formula, symmetry, theory, VRH shear modulus G [GPa], aggregate Young's modulus Y (VRH) [GPa], Hill-averaged Poisson ratio, longitudinal sound velocity vl (polycrystalline) [km s⁻¹], polycrystalline shear wave velocity [km s⁻¹], Debye temperature (elastic) [K]
InGa2AlS6, C2/c, SevenNet-l3i5+D3(BJ) (machine-learned potential), 28.66, 75.87, 0.323, 5.312, 2.714, 332.4